Formula; Symmetry; Case; Functional; Remark; Result
RuTi; Pm-3m; C_i migration, exposed to CH4 and H2 at 1 bar each, extrapolated from infinite dilution, ignoring compound formation; RPBE + harmonic transition-state theory on rescaled r²SCAN geometries and vibrations; not checked against measurements; "log10 permeability in atoms/(m·s) at 100 °C -26.9; log10 permeability in atoms/(m·s) at 400 °C -2.5; log10 permeability in atoms/(m·s) at 800 °C 9.0"
rhodium monosilicide; Pnma; C_i migration, fastest direction: [100], at 1 bar CH4 and 1 bar H2, dilute limit, compound formation neglected; PBEsol + harmonic transition-state theory on rescaled r²SCAN geometries and vibrations; not checked against measurements; "log10 permeability in atoms/(m·s) at 100 °C -44.5; log10 permeability in atoms/(m·s) at 400 °C -12.3; log10 permeability in atoms/(m·s) at 800 °C 2.9"
Ti2CN; I41/amd; O_i migration, O on the N site with that atom kicked out in the ground state, along the fastest diffusion direction, [001], at 1 bar O2, assuming a dilute solution and no compound formation; r²SCAN+rVV10 + harmonic transition-state theory on rescaled r²SCAN geometries and vibrations; "not checked against measurements; the lowest interstitial has a host atom off its site, which may take a high barrier to reach; in the undisturbed crystal it would dissolve less, bind to vacancies much more strongly and perhaps move faster; reaching this path from the most stable site may cost more"; "log10 permeability in atoms/(m·s) at 100 °C -15.8; log10 permeability in atoms/(m·s) at 400 °C -1.0; log10 permeability in atoms/(m·s) at 800 °C 5.9"
trimolybdenum silicide; Pm-3n; Cl_i migration, Cl2 atmosphere at 1 bar, treated as a dilute solid solution with no compound precipitation; r²SCAN+rVV10 + harmonic transition-state theory on rescaled r²SCAN geometries and vibrations; "not checked against measurements; one hop wasn't confirmed by a DFT saddle, so a barrier may be higher"; "log10 permeability in atoms/(m·s) at 100 °C -88.5; log10 permeability in atoms/(m·s) at 400 °C -41.3; log10 permeability in atoms/(m·s) at 800 °C -19.4"
platinum; Fm-3m; P_i migration, exposed to PH3 and H2 at 1 bar each, extrapolated from infinite dilution, ignoring compound formation; r²SCAN+rVV10 + harmonic transition-state theory on rescaled r²SCAN geometries and vibrations; "not checked against measurements; run without spin, though r2SCAN would give the crystal moments; the small cell strains the saddle, raising its energy"; "log10 permeability in atoms/(m·s) at 100 °C 2.0; log10 permeability in atoms/(m·s) at 400 °C 11.4"
molybdenum hemicarbide; Pbcn; F_i migration, fastest direction: [001], at 1 bar HF and 1 bar H2, dilute limit, compound formation neglected; r²SCAN + harmonic transition-state theory; not checked against measurements; "log10 permeability in atoms/(m·s) at 100 °C -30.3; log10 permeability in atoms/(m·s) at 400 °C -9.1; log10 permeability in atoms/(m·s) at 800 °C 0.8"
purple gold; Fm-3m; S_i migration, ground state S on an Au site with the Au atom pushed out, 1 bar S2, dilute limit, no compound formation; r²SCAN + harmonic transition-state theory; "not checked against measurements; the lowest interstitial has a host atom off its site, which may take a high barrier to reach; in the undisturbed crystal it would dissolve less, bind to vacancies more strongly and perhaps move faster"; "log10 permeability in atoms/(m·s) at 100 °C -7.0; log10 permeability in atoms/(m·s) at 400 °C 4.4; log10 permeability in atoms/(m·s) at 800 °C 9.9"